| compound | symmetry | functional | volume [Å³/atom] |
|---|---|---|---|
| V5Fe | P4/mmm | HSE12s | 12.4 |
| HgNaKTe2 | I-4m2, No. 119 | HSE06 | 33.9 |